Simulation summary

orthorhombic Al3Co2Fe7 (Immm, orthorhombic), Immm ordering, 67% unlike pairs
functional: PBEsol+SOC
magnetic moment per atom: 1.37 μB per atom

trigonal MnO8Re2 (P-3m1, trigonal), ε_biax = +0.5% in the (0001) plane
functional: hybrid DFT (HSE06)
remark: not the ground state
magnetic moment per atom: 0.45 μB per atom

SrMnP (P4/nmm), at 3 GPa
functional: DFT (r2SCAN)
magnetic moment per atom: 0.65 μB per atom

C12H12Cl4CuN2 (P-1)
functional: rev-vdW-DF2
magnetic moment per atom: 0.03 μB per atom